First-principles data

According to rVV10, Sb3AsO2S4 (space group Cm) has an E_f of -0.6 eV/atom.
At the MACE-MPA-0 (machine-learned potential) level, intermetallic La₂Rh₃Ni (space group R-3m) shows an E_f of -0.6 eV/atom.
At the r²SCAN level, intermetallic Ca₂Pd (space group I4/mmm) shows an E_f of -0.5 eV/atom.
At the r²SCAN-L level, intermetallic Mo₂Co₃Ag (space group P-6m2) (remark: doubtful: it includes the strain energy of another functional's geometry) shows an E_f of 0.3 eV/atom.
At the LDA level, AlIn₃P₃As (space group Pm) shows an E_f of -0.3 eV/atom.
At the HSE06 level, intermetallic La₂AlCd (space group P4/mmm) shows an E_f of -0.4 eV/atom.
At the LDA level, MgAlGaO₄ (magnesium aluminum gallium oxide) (space group Cmc2₁) (remark: doubtful: it includes the strain energy of another functional's geometry) shows an E_f of -2.8 eV/atom.
At the RPA@PBEsol level, TiW₂CN₂ (space group P3m1) (remark: doubtful: it includes the strain energy of another functional's geometry) shows an E_f of -0.6 eV/atom.
At the HSE06 level, W2Ti2GeSi7 (space group P4mm) shows an E_f of -0.3 eV/atom.
According to MACE-MPA-0 (machine-learned potential), InAl₅P₃Sb₃ (space group P3m1) has an E_f of -0.3 eV/atom.
According to LDA, In₂Ga₂AlP₅ (indium gallium aluminum phosphide) (space group R3m) has an E_f of -0.4 eV/atom.
According to r²SCAN, BaInP (space group P3m1) has an E_f of -0.8 eV/atom.
At the r²SCAN+SOC level, Ti₄ZrMo₃C₄ (titanium zirconium molybdenum carbide) (space group R3m) shows an E_f of -0.5 eV/atom.
At the RPA@r²SCAN level, CsRhTe₂ (cesium rhodium telluride) (space group R-3m) shows an E_f of -0.7 eV/atom.
At the LDA level, RaInO₆I (space group P312) shows an E_f of -1.8 eV/atom.
According to PET-OMat-S (machine-learned potential), CaPtFeSi₂ (calcium platinum iron silicide) (space group I-4m2) has an E_f of -0.7 eV/atom.
At the GGA-PBEsol level, Ga₄PAs₂Sb (space group P-4m2) shows an E_f of -0.3 eV/atom.
According to r²SCAN, Sc2ZrPd3 (space group P4/mmm) has an E_f of -0.8 eV/atom.
According to GGA-PBEsol, Zn₂CdHg₃O₆ (zinc cadmium mercury oxide) (space group P1) has an E_f of -0.8 eV/atom.
According to r²SCAN, HfNi₂As₂ (hafnium nickel arsenide) (space group P-3m1) has an E_f of -0.6 eV/atom.
At the OFR2 level, NbVCu₂Ge₄ (niobium vanadium copper germanide) (space group P4mm) (remark: doubtful: it includes the strain energy of another functional's geometry) shows an E_f of -0.2 eV/atom.
According to r²SCAN+rVV10, intermetallic Nb₈NiRu₃ (space group C2/m) has an E_f of -0.1 eV/atom.
At the HSE06 level, diantimony triselenide (Sb₂Se₃) (space group R-3c) shows an E_f of -0.2 eV/atom. As measured, Sb2Se3 (Pnma) has a formation enthalpy of -128.7 kJ/mol (298.15 K, weighted average of two determinations, calorimetry).
According to MS-PBEl, W4Cu (space group I4/m) (remark: doubtful: it includes the strain energy of another functional's geometry) has an E_f of 0.3 eV/atom.